splitting of Ir(CH₂CHCH₂)(CO)₂* into Ir(CH₂CHCH₂)(CO)* + CO* on the mixed aluminum/iridium-terminated IrAl(110) surface; rev-vdW-DF2 (remark: this method missed its lab check); transition-state energy relative to the adsorbed reactant: 0.27 eV
BHCl₂* → BCl₂* + H* on Rh(211); optB88-vdW//rev-vdW-DF2 (remark: the same calculation in rev-vdW-DF2 missed its lab check); transition-state energy relative to the adsorbed reactant: 0.16 eV; transition-state energy referenced to the vapor-phase reactant: -1.81 eV
dissociation of adsorbed H₂ into 2 adsorbed H atoms on Mo(321) at a F precoverage of 10.8 nm⁻², lateral cell area: 1.11 nm²; r²SCAN+rVV10//rev-vdW-DF2 (remark: the same calculation in rev-vdW-DF2 missed its lab check on clean surfaces' barriers); transition-state energy relative to the adsorbed reactant: 0.33 eV; activation barrier for the back reaction starting from separately adsorbed products: 0.94 eV; transition-state energy referenced to the vapor-phase reactant: 0.24 eV
the reaction SiCl2F2* → SiClF2* + Cl* on Si-terminated NiSi2(111); optB88-vdW//rev-vdW-DF2 (remark: the same calculation in rev-vdW-DF2 missed its lab check); transition-state energy relative to the adsorbed reactant: 0.62 eV; transition-state energy referenced to the vapor-phase reactant: 0.20 eV
dissociation of adsorbed Al(C₂H₅)₃ into adsorbed Al(C₂H₅)₂ and C₂H₅ on Cu-precovered, Al-terminated θ-CuAl₂(001) (21.9 Cu/nm²), lateral cell area: 1.46 nm²; optB88-vdW//rev-vdW-DF2 (remark: the same calculation in rev-vdW-DF2 missed its lab check on clean surfaces' barriers; the surface itself rearranges; the layer rearranges into a lower form than its reference; an adsorbed state may be short-lived; the layer has a lower arrangement that the search missed; counts from the reactant's rearranged layer; the layer is metastable); transition-state energy relative to the adsorbed reactant: 0.30 eV
*SiClI₃ → *SiClI₂ + *I on the Ni/Si-terminated NiSi(111) facet; rev-vdW-DF2 (remark: this method missed its lab check; the saddle is mainly another motion than the bond's breaking); transition-state energy relative to the adsorbed reactant: 0.09 eV; transition-state energy referenced to the vapor-phase reactant: -0.68 eV
H₂O* → OH* + H* on W(110); RPBE//rev-vdW-DF2; transition-state energy relative to the adsorbed reactant: 0.61 eV; transition-state energy referenced to the vapor-phase reactant: 0.28 eV
elementary step Ta(NH₃)F₅* → Ta(NH₃)F₄* + F* on the N-terminated (10-11) surface of ε-phase TaN; optB88-vdW//rev-vdW-DF2 (remark: the same calculation in rev-vdW-DF2 missed its lab check); transition-state energy relative to the adsorbed reactant: 0.25 eV